{"formula": "tetragonal BeNaAsO4", "sg": "I-4, No. 82", "xc": "DFT (r2SCAN)", "magnetic moment [μB/atom]": 0.00}
{"formula": "orthorhombic nickel copper boride (Ni4CuB4)", "sg": "Immm, No. 71", "xc": "DFT-PBE", "magnetic moment [μB/atom]": 0.00}
{"formula": "MgZn2-type Pb2K", "xc": "DFT-PBE", "magnetic moment [μB/atom]": 0.00}
{"formula": "monoclinic CrBO3 (chromium(III) borate)", "sg": "C2/c, No. 15", "xc": "DFT-PBE", "magnetic moment [μB/atom]": 0.00}
{"formula": "LiYb2F5", "sg": "I41/a", "xc": "DFT (r2SCAN)", "magnetic moment [μB/atom]": 0.00}
{"formula": "monoclinic KAsSeS", "sg": "Pm, No. 6", "xc": "rev-vdW-DF2", "magnetic moment [μB/atom]": 0.00}
{"formula": "orthorhombic potassium copper indium phosphide (K2CuInP2)", "sg": "Ibam, No. 72", "xc": "r2SCAN+rVV10", "magnetic moment [μB/atom]": 0.00}
{"formula": "tetragonal strontium neodymium selenide (SrNd2Se4)", "sg": "I-42d, No. 122", "xc": "DFT-PBE", "remark": "4f moments left out", "magnetic moment [μB/atom]": 0.00}